Simulation summary

## reaction Rh(MeCp)(chd)* → Rh(cyclo[C(CH2)CHCHCHCH])(chd)* + H* on Rh(111) precovered with 7.6 O per nm², 1.57 nm² cell, chd: 1,3-cyclohexadiene
harmonic transition-state theory on optB88-vdW//rev-vdW-DF2 results
remark: the same calculation in rev-vdW-DF2 missed its lab check on clean surfaces' barriers; the layer has a lower arrangement that the search missed; the barrier may be too high, as the path starts above the reactants' lowest state; the layer rearranges into a higher form than its reference, and a lower one may exist; the search may have missed a lower arrangement of the layer; any barrier to entering the layer is left out; may be too fast, as any rise to the separated fragments isn't counted
log10 of the reaction probability per collision from the gas (300 °C, if the layer doesn't block it): -2.1

## CH3CH2OH(ads) → CH3CHOH(ads) + H(ads) on Ru(0001) at a F precoverage of 11.8 nm⁻², cell cross-section 1.02 nm^2
harmonic transition-state theory on RPBE//rev-vdW-DF2 results
remark: any barrier to entering the layer is left out
log10 of the reaction probability per collision from the gas (300 °C, if the layer doesn't block it): -19.9

## the reaction Mo((CH3)3CN)2(N(CH3)2)2* → Mo((CH3)3CN)2(CH3NCH2)(N(CH3)2)* + H* on Mo(110) precovered with 4.6 CO per nm², 1.75 nm² cell
harmonic transition-state theory on r²SCAN+rVV10//rev-vdW-DF2 results
remark: the same calculation in rev-vdW-DF2 missed its lab check on clean surfaces' barriers; any barrier to entering the layer is left out; may be too fast, as any rise to the separated fragments isn't counted
log10 of the reaction probability per collision from the gas (300 °C, if the layer doesn't block it): 0.0